Simulation summary

## dhcp copper, O_i×, 36-atom cell
LDA results
DOS within ~0.4 eV of E_F: 0.274 states/eV per atom

## TiMnB in Fmmm
PBEsol results
DOS within ~0.4 eV of E_F: 0.820 states/eV per atom